Calculated properties

Formula; System; Functional; Remark; Result
pristine Cu(110); ordered monolayer of the amine C4H11N (R-NH2 → RNH2*, R = butyl), 4.46 molecules/nm², 2 per cell; r2SCAN+rVV10 on rev-vdW-DF2 geometries; not checked against measurements; work function Φ of the uncoated substrate 4.55 eV
reaction Rh(C2H4)2(acac)* → Rh(CH3C(O)CHC(CH2)O)(C2H4)2* + H* on Rh(111) precovered with 7.6 CO per nm²; 1.57 nm² cell, acac: acetylacetonate; RPBE//rev-vdW-DF2; the reactant is unbound in this method, so this means little; E_a from the adsorbed reactant 0.69 eV